Simulation summary

## beta-Si3N4 [P63/m], bands: hse06, direction: fastest, kelvin: 600, field: 100, length: 50, height: 1.4
ensemble Monte Carlo (on r2SCAN's valleys corrected by HSE06, with an input set by hand) results
remark: with an input chosen by hand
mean velocity of electrons over their first 50 nm at 100 kV/cm and 600 K: 0.73 10⁷ cm/s
electron mobility along the field by Monte Carlo at 600 K: 90 cm²/(V s)